Computed values

compound & space group & case & functional & remark & result \\
\hline
Ca$_{2}$Y$_{2}$Au$_{3}$ & R$\bar{3}$m, rhombohedral & - & rVV10 & - & near-Fermi-level density of states (DOS, window half-width ≈ 0.4 eV) 0.739 states/eV per atom \\
Na$_{2}$MoCl$_{6}$ & P$\bar{3}$1m, trigonal & - & DFT (LDA) & - & near-Fermi-level density of states (DOS, window half-width ≈ 0.4 eV) 0.416 states/eV per atom; DOS spin polarization near E$_{F}$ 96.59 %; max. atomic spin moment m$_{s}$ 1.563 μB \\
IrO$_{2}$ & P4$_{2}$/mnm, tetragonal & C$_\text{O}$ defect, dopant: C, 12.5% & DFT (LDA) & - & near-Fermi-level density of states (DOS, window half-width ≈ 0.4 eV) 0.444 states/eV per atom \\
Y$_{4}$Co$_{4}$Ga & C2/m, monoclinic & - & DFT-HSE06 & - & near-Fermi-level density of states (DOS, window half-width ≈ 0.4 eV) 0.524 states/eV per atom \\
La3Ru2Zn9 & C2/m & Sr substituting for La (17-fold site), 1 in 6 & r2SCAN+D3(BJ) & - & near-Fermi-level density of states (DOS, window half-width ≈ 0.4 eV) 0.595 states/eV per atom \\
Zr5Ti2N7 & I4/mmm & Ta substituting for Zr (site 2 of 3), 20% Ta & DFT-r2SCAN & - & near-Fermi-level density of states (DOS, window half-width ≈ 0.4 eV) 0.407 states/eV per atom \\
ordered Mg$_{0.8}$Zn$_{0.2}$Y & P4/mmm, tetragonal & - & DFT-r2SCAN & - & near-Fermi-level density of states (DOS, window half-width ≈ 0.4 eV) 0.939 states/eV per atom \\
CuSn$_{2}$S$_{4}$ & Fd$\bar{3}$m, cubic & neutral S$_\text{Cu}$ defect, periodic cell with 28 atoms & DFT-PBEsol & - & near-Fermi-level density of states (DOS, window half-width ≈ 0.4 eV) 0.358 states/eV per atom \\
MgLa2Ge2 & P4/mbm & - & mBEEF & - & near-Fermi-level density of states (DOS, window half-width ≈ 0.4 eV) 0.337 states/eV per atom \\
NiGaSn & F-43m & - & DFT-r2SCAN & - & near-Fermi-level density of states (DOS, window half-width ≈ 0.4 eV) 0.330 states/eV per atom \\
Ba$_{2}$WInO$_{6}$ & Fm$\bar{3}$m, cubic & La$_\text{Ba}$ defect, 1 of 8 replaced & SG4 & doubtful: the average over energy may be far from the value at the Fermi level itself, and can even change the other way & near-Fermi-level density of states (DOS, window half-width ≈ 0.4 eV) 0.579 states/eV per atom \\
Zr$_{8}$ZnN$_{4}$ & P$\bar{1}$, triclinic & neutral V$_\text{Zr}$ defect (site 1 of 2), periodic cell with 26 atoms & r2SCAN+SOC & - & near-Fermi-level density of states (DOS, window half-width ≈ 0.4 eV) 0.587 states/eV per atom \\
V$_{2}$ZnN & R$\bar{3}$m, rhombohedral & - & DFT (LDA) & - & near-Fermi-level density of states (DOS, window half-width ≈ 0.4 eV) 0.709 states/eV per atom \\
Ca$_{2}$Zn$_{6}$Si$_{3}$ & P31m, trigonal & neutral Ca$_\text{Zn}$ defect (7-fold site), periodic cell with 33 atoms & DFT-PBEsol & - & near-Fermi-level density of states (DOS, window half-width ≈ 0.4 eV) 0.257 states/eV per atom \\
MnRhAsO & P4/nmm, tetragonal & - & DFT-HSE06 & - & near-Fermi-level density of states (DOS, window half-width ≈ 0.4 eV) 0.162 states/eV per atom; max. atomic spin moment m$_{s}$ 4.078 μB \\
Ru$_{2}$PtGa$_{4}$ & I4/mmm, tetragonal & - & TM & - & near-Fermi-level density of states (DOS, window half-width ≈ 0.4 eV) 0.402 states/eV per atom \\